compound & space group & method & result \\
\hline
K5NaO2Cl2 & Amm2, orthorhombic & r2SCAN+rVV10 & hydrostatic piezoelectric coefficient 2.1 pC/N; least principal strain coefficient in a field along the polar axis -4.3 pC/N; largest piezoelectric shear coefficient 31.0 pC/N; largest coupling of a shear thickness vibration 8.5 % \\
Ba3Ga3SbSi2O14 & P321 & r²SCAN & hydrostatic piezoelectric coefficient 0.0 pC/N; largest piezoelectric shear coefficient 10.0 pC/N; largest coupling of a shear thickness vibration 4.6 % \\
Li3NbO4 & Pmn2_1, orthorhombic & r²SCAN & hydrostatic piezoelectric coefficient 14.2 pC/N; least principal strain coefficient in a field along the polar axis -14.8 pC/N; largest piezoelectric shear coefficient 45.6 pC/N; largest coupling of a shear thickness vibration 32.1 % \\
CaZnAsH & P3m1 & r²SCAN & hydrostatic piezoelectric coefficient 12.5 pC/N; least principal strain coefficient in a field along the polar axis -1.8 pC/N; largest piezoelectric shear coefficient of any cut 17.4 pC/N; largest coupling of a shear thickness vibration 6.6 % \\
CIPS (CuInP2S6) & - & r2SCAN+rVV10 & hydrostatic piezoelectric coefficient 8.2 pC/N; largest piezoelectric shear coefficient 11.4 pC/N; largest coupling of a shear thickness vibration 3.6 % \\
ordered Zr0.5Ti0.5O2 & Cmm2, orthorhombic & r²SCAN & hydrostatic piezoelectric coefficient 11.9 pC/N; least principal strain coefficient in a field along the polar axis -5.7 pC/N; largest piezoelectric shear coefficient 23.8 pC/N; largest coupling of a shear thickness vibration 8.2 % \\
NaTaO3 & R3c & r²SCAN & hydrostatic piezoelectric coefficient 13.4 pC/N; least principal strain coefficient in a field along the polar axis -5.6 pC/N; largest piezoelectric shear coefficient 46.2 pC/N; largest coupling of a shear thickness vibration 15.9 % \\
AcBiSb2O8 & C2, monoclinic & r²SCAN & hydrostatic piezoelectric coefficient 6.0 pC/N; least principal strain coefficient in a field along the polar axis -1.8 pC/N; largest piezoelectric shear coefficient 48.9 pC/N; largest coupling of a shear thickness vibration 26.9 % \\
Na4Al3Ge3O12I sodalite & - & r²SCAN & hydrostatic piezoelectric coefficient 0.0 pC/N; largest piezoelectric shear coefficient 8.2 pC/N; largest coupling of a shear thickness vibration 4.2 % \\
NaMg2Se2Cl & Cmc2_1, orthorhombic & r²SCAN & hydrostatic piezoelectric coefficient 2.2 pC/N; least principal strain coefficient in a field along the polar axis -8.8 pC/N; largest piezoelectric shear coefficient 24.6 pC/N; largest coupling of a shear thickness vibration 12.4 % \\
LiAlTe2 & I-42d, tetragonal & r2SCAN+rVV10 & hydrostatic piezoelectric coefficient 0.0 pC/N; largest piezoelectric shear coefficient 5.8 pC/N; largest coupling of a shear thickness vibration 0.4 % \\
RbBe2F5 & P31m, trigonal & r²SCAN & hydrostatic piezoelectric coefficient 7.3 pC/N; least principal strain coefficient in a field along the polar axis 0.2 pC/N; largest piezoelectric shear coefficient 6.5 pC/N; largest coupling of a shear thickness vibration 1.3 % \\
RbVB2O6 & Cc, monoclinic & r²SCAN & hydrostatic piezoelectric coefficient 11.1 pC/N; largest piezoelectric shear coefficient 22.8 pC/N; largest coupling of a shear thickness vibration 8.2 % \\
LaMgNSe & P3m1 & r²SCAN & hydrostatic piezoelectric coefficient 0.4 pC/N; least principal strain coefficient in a field along the polar axis -2.0 pC/N; largest piezoelectric shear coefficient 8.7 pC/N; largest coupling of a shear thickness vibration 1.8 % \\
KI2O5F & P21 & r2SCAN+rVV10 & hydrostatic piezoelectric coefficient 18.4 pC/N; least principal strain coefficient in a field along the polar axis -7.4 pC/N; largest piezoelectric shear coefficient 49.4 pC/N; largest coupling of a shear thickness vibration 31.3 % \\
NaTmTi2O6 & Pmn21 & r2SCAN+rVV10 & hydrostatic piezoelectric coefficient 10.0 pC/N; least principal strain coefficient in a field along the polar axis -1.7 pC/N; largest piezoelectric shear coefficient 85.5 pC/N; largest coupling of a shear thickness vibration 37.3 % \\